1. monoclinic ZrO2 [P21/c], Cl on O's site next to Si on Zr's site, charge +1, on the O site with 3 Zr at 2.05 to 2.16 Å: DFT (r2SCAN) O Bader charge (mean of 2 atoms, 2.0 Å from defect centre) -1.42 e, QTAIM charge of a single O atom 2.1 Å away from the defect centre -1.46 e, QTAIM charge of a single O atom 2.2 Å away from the defect centre -1.46 e, QTAIM charge of a single O atom 2.8 Å away from the defect centre -1.28 e, QTAIM charge of a single O atom 2.9 Å away from the defect centre -1.48 e, Zr Bader charge (mean of 2 atoms, 3.2 Å from defect centre) 2.66 e
2. (101) face of alpha-cristobalite SiO₂ carrying 4.9 hydroxyls per square nanometre as single silanols, surface O atom (bonded to Si, and to Al of the adsorbate; 0.3 Å below the adsorbate-free surface's top heavy atom) beside the adsorbed product of the step O-AlEt2* + O3 → O-AlEt(CH2CH2-OOOH)* (earlier: AlEt3 monomer binds at O-H and loses Et as C2H6), θ = 0.61 nm⁻²: r2SCAN on r2SCAN+rVV10 geometries (remark: the product may have lower forms) initial-state Bader charge of O (no core hole) -1.63 e, Bader atomic charge q(O) in the core-hole final state, hole charge counted -0.90 e
3. bare monoclinic HfO2(-111), surface O atom (bonded to 2 Hf, and to Ta of the adsorbate; 0.1 Å above the adsorbate-free surface's top heavy atom) beside intact adsorbed Ta(NMe2)5, coverage 0.76 per nm²: r2SCAN on r2SCAN+rVV10 geometries (remark: partly dissociated, with a bond stretched by over 18%) initial-state Bader charge of O (no core hole) -1.28 e, Bader atomic charge q(O) in the core-hole final state, hole charge counted -0.79 e
4. HfZrO4 [Pc], F on O's site next to Y on Hf's site, polar orthorhombic phase, Hf and Zr in alternate (001) planes, charge -2, on the O site with 2 Zr at 2.04 to 2.16 Å and 1 Hf at 2.13 Å: DFT (r2SCAN) O Bader charge (mean of 2 atoms, 2.2 Å from defect centre) -1.36 e, O Bader charge (mean of 2 atoms, 2.4 Å from defect centre) -1.34 e, QTAIM charge of a single O atom 2.6 Å away from the defect centre -1.32 e, QTAIM charge of a single Zr atom 2.7 Å away from the defect centre 2.66 e, QTAIM charge of a single Zr atom 2.9 Å away from the defect centre 2.20 e, O Bader charge (mean of 2 atoms, 3.2 Å from defect centre) -1.35 e
5. hydroxyl-terminated hexagonal La₂O₃(0001) with a surface OH density of 10.0 nm⁻², surface O atom (bonded to O and 5 La; 3.5 Å below the adsorbate-free surface's top heavy atom) beside reacted F2 (split into 2 × F (on La)), θ = 0.83 nm⁻²: r2SCAN on r2SCAN+rVV10 geometries (remark: one of several forms of this termination; the surface is metastable, as it has a lower form; other products may be lower) initial-state Bader charge of O (no core hole) -0.78 e
6. amorphous Al2O3 with 7.2 OH per nm², surface O atom (bonded to Al, and to Si of the adsorbate; 0.1 Å below the adsorbate-free surface's top heavy atom) beside the adsorbed product of the step O-H* + SiH3(NiPr2) → O-SiH3* + HNiPr2, coverage 0.90 per nm²: r2SCAN on r2SCAN+rVV10 geometries (remark: one small patch, and a learned potential made the glass; the surface is metastable, as it has a lower form; the product may have lower forms) initial-state Bader charge of O (no core hole) -1.62 e, Bader atomic charge q(O) in the core-hole final state, hole charge counted -0.89 e